First-principles data

* VO(SeO4) [C2/c]: r2SCAN ⟨μ_spin(V)⟩ including induced moments 1 μ_B
* Li2HPO4 [Pmn21]: r2SCAN shortest H–O bond length 0.98 Å, shortest P–O bond length 1.51 Å, shortest Li–O bond length 1.91 Å
* Mg3IrCu2In3 [P-62m]: r2SCAN Ir 5d electron count per atom (filled states) 8.5, normalized first moment of the occupied Ir 5d projected density of states about E_F -2.36 eV, Cu 3d electron count per atom (filled states) 9.8, normalized first moment of the occupied Cu 3d projected density of states about E_F -3.21 eV, In 5s electron count per atom (filled states) 1.4, normalized first moment of the occupied In 5s projected density of states about E_F -5.79 eV
* K2PdH4 [I4/mmm]: r2SCAN electron DOS mass m_de 1.0 m0, effective DOS N_c (T = 300 K) 2.5e+19 per cm³, energy of the next conduction band above the lowest one 1.21 eV, effective hole mass 8.9 m0, hole DOS mass m_dh 16 m0, hole effective density of states (Nv) at 300 K 1.6e+21 per cm³
* Sc4Ir2PtZn [R-3m], 193Ir nuclear gamma resonance (NGR) spectrum: r2SCAN Ir Mössbauer shift δ (w.r.t. Ir metal) 1.75 mm/s
* Ta4Cr [I4/m]: r2SCAN elastic constant C11 294 GPa, elastic constant C12 172 GPa, elastic constant C13 164 GPa, elastic constant C33 302 GPa, elastic constant C44 52.1 GPa, elastic constant C66 61.3 GPa
* Ca2Cr3O8 [P-1]: r2SCAN+U formation energy per atom -2.53 eV per atom
* AuGaTe [P2_1/c]: r2SCAN+rVV10 occupied Te 5s band center relative to the valence band maximum -11.53 eV, Te 5p electron count per atom (filled states) 4.3, occupied Te 5p band center relative to the valence band maximum -3.07 eV
* Tl8TeCl6 [R-3]: r2SCAN+rVV10 mean Bader atomic volume of thallium 31.5 Å^3, mean Bader atomic volume of tellurium 43.3 Å^3, mean Bader atomic volume of chlorine 32.2 Å^3
* C2H4F7OSb [P21/c], 121Sb Mössbauer spectrum: r2SCAN+rVV10 Sb Mössbauer shift δ (w.r.t. InSb) 9.95 mm/s, nuclear quadrupole coupling constant of antimony 0.76 mm/s, principal EFG component V_zz at the Sb site -1.74 ×10²¹ V/m², quadrupole asymmetry parameter for antimony 0.29
* Bi2ClF5 [Immm]: r2SCAN formation energy relative to the convex hull 17 meV atom⁻¹, crystal binding energy relative to isolated atoms 3.63 eV per atom, crystal density 7.15 g/cc, formation energy with SOC -2.199 eV per atom
* Y2SnTe [P4/mmm]: r2SCAN+rVV10 interband ε_2 at 0.5 eV 24, interband ε_2 at 0.75 eV 28, interband ε_2 at 1 eV 18, interband ε_2 at 1.25 eV 12, interband ε_2 at 1.5 eV 10, interband ε_2 at 2 eV 9.8
* Zr3BBi [Cmcm]: r2SCAN DOS at E_F with SOC 0.49 per eV per atom
* Y6BiSb3Te2 [C2/m]: r2SCAN+rVV10 yttrium 4d density of states at the Fermi energy per eV per yttrium atom 0.52, bismuth 6s density of states at the Fermi energy per eV per bismuth atom 0.003, bismuth 6p density of states at the Fermi energy per eV per bismuth atom 0.090, antimony 5s density of states at the Fermi energy per eV per antimony atom 0.003, antimony 5p density of states at the Fermi energy per eV per antimony atom 0.075, tellurium 5s density of states at the Fermi energy per eV per tellurium atom 0.003
* Ag2Sc2GeO6 [C2/m]: r2SCAN principal EFG component V_zz at the Ag site -19.1 ×10²¹ V/m², quadrupole asymmetry parameter for silver 0.07, principal EFG component V_zz at the Sc site 4.63 ×10²¹ V/m², quadrupole asymmetry parameter for scandium 0.29, magnitude of C_Q(Sc) 24.6 MHz, highest ν_NQR(Sc) 5.23 MHz
* NH4ZnBr3 [P1]: r2SCAN+SOC spin splitting ΔE_VB 2 meV, valence-band spin-splitting coefficient α 0.06 eV Å, energy separation of the spin-split conduction bands 0.00 meV